Q: What does DFT (PBEsol) give for Sb diffusion along the (11-22)[1-100] symmetric tilt grain boundary in hcp Ru (remark: the same calculation in r2SCAN missed its lab check)?
A: The Em of the Sb–vacancy complex on Ru sites, ∥ [1-100] is 2.29 eV and the Em of the Sb–vacancy complex on Ru sites, ∥ [11-2-3] is 1.88 eV.